DFT results

## Fe2O(PO4) [C2/c], at 300 K
r2SCAN+U results
median mean free path of heat-carrying phonons: 8.7 nm
median group velocity of heat-carrying phonons: 3.2 km s⁻¹
median lifetime of heat-carrying phonons: 2.9 ps

## CaZnOS [P63mc], T = 300 K
DFT (r2SCAN) results
median mean free path of heat-carrying phonons: 24 nm
median group velocity of heat-carrying phonons: 3.0 km s⁻¹
median lifetime of heat-carrying phonons: 8.3 ps